Simulation summary

fcc nickel; r²SCAN; electronic density of states near the Fermi level (within about 0.2 eV): 1.441 states/eV per atom; ⟨v_F⟩: 3.181 10⁵ m/s; spin polarization near the Fermi level: -80.31 %; highest spin magnetic moment among all atomic sites: 0.771 μ_B; vs experiment: ordered moment 0.6 μB (fcc, for Ni, 0 K, neutron diffraction)
Ru2GeSi (space group Pmn21); r²SCAN; electronic density of states near the Fermi level (within about 0.2 eV): 0.714 states/eV per atom
NbV (space group Cmmm), +2.25% shear strain between [100] and [001]; PBEsol; electronic density of states near the Fermi level (within about 0.2 eV): 1.496 states/eV per atom; ⟨v_F⟩: 4.212 10⁵ m/s; energy difference ΔE with respect to the unstrained lattice: -0.272 meV atom⁻¹; tangential stress: -0.030 GPa
AgAl3 (space group P4/mmm); PBEsol; electronic density of states near the Fermi level (within about 0.2 eV): 0.308 states/eV per atom